According to PBEsol, with HSE06's band energies, BeGeAs2 [I-42d] (carriers: holes) has an acoustic-phonon contribution to the hole resistivity, to the nearest 5% of 15 % and a HSE06 valence-band density-of-states mass of 0.41 m_0.